Calculated properties

B3LYP-D4/C-PCM gives transition state 2 of the aqueous-phase AlCl2(H2O)-AsH2 + HBr reaction (Al–As scission, cluster model of AlAs) (3 further explicit waters, etchant at 1 mol/L, its parts already together, direct path with no adduct; at this point: Al-Br forms and Al-As breaks) a length of the Al–As bond to the leaving group of 4.401 Å, a modulus of the imaginary frequency ωi of 62 cm-1, a r(Al–Br, forming) of 3.490 Å and an attack angle relative to the bond to the leaving group of 126 °.
B3LYP-D4/C-PCM gives the first intermediate of aqueous H2O2-driven oxidation of the Al-As bond of Al(OH)2(H2O)-AsH2, an AlAs cluster model (3 further explicit waters, etchant at 1 mol/L, multistep oxidation; at this point: with the bond whole and a new group other than water on the metal) a length of the Al–As bond to the leaving group of 2.482 Å.